According to RPBE, Cu11In9 in P2/m (remark: +0.97 eV and +0.61 eV on other faces) has a ΔE_COOH* − ΔE_HCOO* calculated with RPBE of 0.701 eV.